Computed values

Compound; Symmetry; Method; Phonon free energy at 50 K [meV atom⁻¹]; Phonon free energy at 100 K [meV atom⁻¹]; Phonon free energy at 200 K [meV atom⁻¹]; Phonon free energy at 298 K [meV atom⁻¹]; Phonon free energy at 600 K [meV atom⁻¹]; Phonon free energy at 1000 K [meV atom⁻¹]
alpha-MnAs; -; DFT (r2SCAN); 30; 26; 8; -22; -156; -394
Hf3NiPd3As4; Pm, No. 6; DFT (r2SCAN); 27; 23; 1; -31; -174; -423
ordered Sr0.75Ca0.25Te; Cmmm, No. 65; r²SCAN+rVV10; 18; 11; -17; -57; -225; -508
Ba3Ga(BO3)3; R-3, No. 148; DFT (r2SCAN); 86; 84; 74; 58; -26; -188
Gd5As2O10I; C2/m, No. 12; DFT (r2SCAN); 53; 51; 37; 16; -90; -286
RbTcF8; P4/nmm, No. 129; DFT (r2SCAN); 56; 51; 34; 9; -105; -313
ThPtSn; F-43m; DFT (r2SCAN); 18; 11; -17; -57; -224; -506
double perovskite Ba2ZnWO6; -; DFT (r2SCAN); 55; 53; 40; 19; -83; -275
CuO; P4_2/mmc, No. 131; DFT (r2SCAN); 62; 60; 50; 33; -57; -232
Zr4Pt2N; Fd-3m, No. 227; DFT (r2SCAN); 35; 31; 12; -17; -148; -380
RaAc2PtO5; P4/mbm; DFT (r2SCAN); 44; 40; 23; -4; -126; -346
Cd2TeSe; I-42d; r²SCAN+rVV10; 19; 11; -19; -61; -233; -521
SrIn2S4; Cccm; r²SCAN+rVV10; 33; 29; 9; -21; -155; -392
Mg4MnSe5; I-4, No. 82; r²SCAN+rVV10; 34; 29; 10; -19; -152; -387
Li2Mn(SO4)2; P2_1/c, No. 14; r²SCAN+U; 91; 90; 82; 67; -9; -160
trigonal Cr2S3; -; DFT (r2SCAN); 47; 46; 36; 16; -85; -276
MnO(SeO4); C2/c; r²SCAN+U; 79; 77; 70; 56; -19; -174
Pb(N3)Cl; P21/m; DFT (r2SCAN); 76; 72; 53; 26; -94; -305
zircon-type ErVO4; -; DFT (r2SCAN); 72; 70; 61; 43; -44; -214
Ti3Al; P63/mmc; DFT (r2SCAN); 43; 41; 30; 9; -97; -295
Cu2MnSnTe2Se2; C2, No. 5; r²SCAN+rVV10; 23; 17; -8; -45; -202; -469
Ca2(CN2)F2; P-3m1; DFT (r2SCAN); 79; 78; 69; 52; -34; -202
LaAuO2; P63/mmc; DFT (r2SCAN); 45; 40; 21; -8; -134; -360
BaMgO2; Cmcm, No. 63; DFT (r2SCAN); 54; 51; 39; 18; -84; -277